DFT results

When Nb on Zr's site in monoclinic ZrO2 (space group P21/c) (charge -1, spin 1, about C1 symmetry, nucleus: Zr with 7 O at 2.05 to 2.29 Å, 3.43 Å from the atom with the most spin) is calculated with DD-PBE0 on HSE06 geometries (remark: hardly checked against measurements for such a metal; the isotropic part lacks core polarization), the axial ⁹¹Zr hyperfine coupling b (A∥ = a + 2b) is 0.17 MHz.

When N on O's site in ZrSiO4 (space group I41/amd) (charge +2, spin 1/2, about C1 symmetry, nucleus: Zr with 7 O at 2.02 to 2.45 Å and 1 N at 2.21 Å, 2.21 Å from the atom with the most spin) is calculated with r2SCAN on HSE06 geometries (remark: a lower, rearranged state exists; the isotropic part lacks core polarization; in a test radical the isotropic part was over 25% off the all-electron value), the axial ⁹¹Zr hyperfine coupling b (A∥ = a + 2b) is -0.73 MHz.